Task: estimate the r²SCAN+rVV10 result for the reaction GeH3Cl(g) → GeH3* + Cl* (dissociative adsorption) at two bonded surface atoms (bare Si and bare Si) on otherwise H-covered Si(110) (1.25 nm² cell) (remark: not checked against measurements).
Answer: E_ads before reaction (negative = bound) -0.54 eV and reaction energy from separated reactants to product -2.81 eV